DFT results

* Ca1 Pt1 Si1 (P2_13), geometry optimized at the r²SCAN level: GGA-PBEsol ρ₀λ product (constant mean free path approximation) 37.0 ×10⁻¹⁶ Ω m²
* the aqueous cleavage of the Si-N bond of Si(OH)3-NHSiH3 (a cluster model of silicon nitride) by F⁻, 1 further explicit water, etchant at 1 mol/L, associative path: LC-ωPBE-D3(BJ)/SMD//B3LYP-D4 (remark: this method missed its lab check; in ωB97M-V/SMD it lies below a neighboring minimum, so is no barrier from that side; with so few waters the separated reactants lie too high, so the etchant seems too reactive) Gibbs free energy of the second transition state (H transfer) relative to the separated reactants at 25 °C 36.8 kJ/mol, ΔG(TS3, Si–N cleavage + H transfer) vs. separated reactants at 25 °C 34.4 kJ/mol